First-principles data

| compound | space group | theory | remark | net magnetic moment μ [μ_B/atom] | experiment |
|---|---|---|---|---|---|
| P4S10 | P-1, triclinic | r2SCAN+rVV10 | - | 0.0 | - |
| K-phase YSiO2N | C2/c, monoclinic | r2SCAN | - | 0.0 | - |
| Zn2Si2As3P | C2, monoclinic | HSE06 | - | 0.0 | - |
| alpha″-Fe8N | - | r2SCAN | - | 2.3 | saturation moment per atom = 2.13 μB (α′, body-centred tetragonal) |
| Ba2CaP2 | Ibam | r2SCAN+rVV10 | - | 0.0 | - |
| Ba4Cd3Sn | R-3m, rhombohedral | r2SCAN | - | 0.0 | - |
| chalcopyrite MgSnAs2 | - | r2SCAN+rVV10 | - | 0.0 | - |
| Mn3(AsO4)2 | P21/c, monoclinic | r2SCAN+U | the magnetic order is undecided | 0.4 | - |